Task: estimate the PBEsol ΔSCF on r²SCAN+rVV10 geometries result for a C atom (in C4H14HfN3; bonded to 3 H and N; one of 4 alike) of the adsorbed product of the step O-Hf(C5H5)(NMe2)2* + NH3 → O-Hf(NH2)(NMe2)2* + CpH (earlier: HfCp(NMe2)3 binds at O-H and loses NMe2 as HNMe2) on SiO2(101) (α-cristobalite, single SiOH: 4.9 nm⁻²) (surface concentration Γ = 0.61 nm⁻²) (remark: its lab check passed, but had no case like this; the product may have lower forms).
Answer: C 1s XPS peak position on a binding-energy scale zeroed at the adsorbate-free surface's vacuum level and calibrated with one measured line 290.84 eV